Calculated properties

According to hybrid DFT (HSE06), a Sc2ZrN3(001) slab (Immm, orthorhombic) (19.1 Å thick layer) (remark: doubtful: it includes the strain energy of another functional's geometry) has a surface formation energy of 2.75 J/m².

According to DFT (PBEsol), a corundum-type V2O3(10-11) slab (4.0 Å thick layer) (remark: doubtful) has a surface formation energy of 1.38 J/m².

At the DFT (PBEsol) level, a LiPoO2Br(010) slab (P21/m, monoclinic) (8.2 Å thick layer) shows a surface formation energy of 0.41 J/m².

At the DFT (PBEsol) level, a HfCo2P2(10-11) slab (P-3m1, trigonal) (13.9 Å thick layer) shows a surface formation energy of 1.72 J/m².

According to PET-OMAD-S (machine-learned potential), the (010) surface of SrMg3SnN4 (Cm) (3.4 Å film) has a surface formation energy of 1.30 J/m².

At the r2SCAN+rVV10 level, the (110) surface of NaCoF3 (Cmcm) (8.5 Å film) (remark: doubtful: it includes the strain energy of another functional's geometry) shows a surface formation energy of 0.83 J/m².

According to PET-MAD-S 1.6 (machine-learned potential), the (10-10) surface of Li2NbF6 (P-31m) (4.3 Å film) has a surface formation energy of 0.40 J/m².

According to DFT-LDA, an Y2SbTe(110) slab (P4/mmm, tetragonal) (9.2 Å thick layer) (remark: doubtful: it includes the strain energy of another functional's geometry) has a surface formation energy of 0.68 J/m².

According to DFT (PBEsol), a Ba2CuO4(001) slab (I4/mmm, tetragonal) (19.1 Å thick layer) (remark: doubtful) has a surface formation energy of 0.37 J/m².

According to DFT (r2SCAN), a MoRu2Al(110) slab (P4/mmm, tetragonal) (8.4 Å thick layer) has a surface formation energy of 2.66 J/m².

According to hybrid DFT (HSE06), a CrIr2Pd(11-20) slab (R-3m, rhombohedral) (13.4 Å thick layer) (remark: doubtful: it includes the strain energy of another functional's geometry) has a surface formation energy of 2.52 J/m².

According to optB86b-vdW, the (100) surface of NbNiGe (Pnma) (6.2 Å film) (remark: doubtful: it includes the strain energy of another functional's geometry) has a surface formation energy of 2.82 J/m².